* Pd4PtZr (space group Cmmm, no. 65): DFT-r2SCAN Zr 4d orbital occupancy per atom 2.7, barycentre of the filled part of the Zr 4d band referenced to the Fermi energy -3.41 eV, Pd 4d orbital occupancy per atom 9.3, barycentre of the filled part of the Pd 4d band referenced to the Fermi energy -2.82 eV, Pt 5d orbital occupancy per atom 9.0, barycentre of the filled part of the Pt 5d band referenced to the Fermi energy -3.48 eV